DFT results

When ZnSnS2 in R-3m is calculated with PET-OMat-S (machine-learned potential), the elastic stiffness coefficient c44 is 22.21 GPa, the Voigt-Reuss-Hill Poisson ratio ν_VRH is 0.391, the aggregate compressional wave velocity VP is 4.157 km/s, the aggregate shear-wave velocity VS is 1.759 km/s and the elastic Debye temperature θD is 215.9 K.
We ran PBE on O4SiTi in Pmma (using the SnSiO4 cell parameters) (remark: doubtful) and found that its mh* (harmonic average over directions) is 1.400 m_e.
We ran optB86b-vdW on Al4N3P in P-43m and found that its lowest Γ-point phonon frequency excluding acoustic modes (imaginary reported as negative) is 240.4 cm-1.
When ordered Si2.5Ge0.5N4 in Cc (under biaxial strain of +2% in the (001) plane) is calculated with PBEsol, the energy relative to the unstrained structure is 11.83 meV/atom and the average of the two in-plane principal stresses (tension taken as positive) is 8.790 GPa.
We ran PBE+D3(BJ) on CsI3Pb in Pm-3m (using the CsPbBr3 cell parameters) and found that its Voigt-Reuss-Hill Poisson ratio ν_VRH is 0.349.
When B2InMn2 in Cmmm is calculated with PBEsol (remark: without LO-TO splitting), the maximum zone-center phonon frequency (no LO-TO splitting) is 931 cm-1.
We ran PBE on NbPtRu5Ta in Pmm2 (under biaxial strain of -3% in the (001) plane) and found that its lattice parameter along the a axis is 3.788 Å, its b-axis length is 3.796 Å, its unit-cell parameter c is 8.069 Å, its calculated density is 13.95 g/cc, its average nearest-neighbour interatomic distance is 2.681 Å and its shortest center-to-vertex distance in the Ru coordination polyhedron is 2.681 Å.
When MgCdGa2Al2O8 in Imm2 (-2% uniaxial strain along [100]) is calculated with r2SCAN, the mh* (harmonic average over directions) is 1.413 m_e, the energy relative to the unstrained structure is 3.029 meV/atom and the σ (uniaxial, tension positive) is -4.548 GPa.
We ran PBEsol on Bi2Ca2O5 in P21/c and found that its formation energy per atom is -2.0 eV/atom.
We ran PBE on Ni3Ga in Pm-3m and found that its electronic density of states near the Fermi level (within about 0.2 eV) is 0.911 states/eV per atom, its average band velocity magnitude at EF is 2.362 10⁵ m/s, its spin polarization near the Fermi level is -48.79 %, its highest spin moment of any atom is 0.278 μ_B, its direction-averaged Drude plasma frequency is 4.226 eV and its (ρλ)_avg over directions is 9.914 10⁻¹⁶ Ω m².
When CdSSeZn in Pmm2 (under biaxial strain of -1% in the (001) plane) is calculated with Stillinger-Weber (force field), the atomic volume is 23 A^3/atom.
When Ge3HfSi3W2 in I4mm is calculated with PBEsol, the atomic volume is 15 A^3/atom.
When Na2MnGeO5 in P4/nmm is calculated with PBE+U, the highest spin moment of any atom is 3.000 μ_B.
When C2SbTa in P3m1 is calculated with r2SCAN+rVV10, the electronic density of states near the Fermi level (within about 0.4 eV) is 0.210 states/eV per atom.
We ran HSE06 on a sheet of ZrSnS4 and found that its EA is 6.0 eV.
We ran SevenNet-0 (machine-learned potential) on BrCl2Na3 in P-6m2 ((0001) plane strained biaxially by +3%, remaining dimensions unchanged) and found that its energy relative to the unstrained structure is 6.718 meV/atom and its average of the two in-plane principal stresses (tension taken as positive) is 1.365 GPa.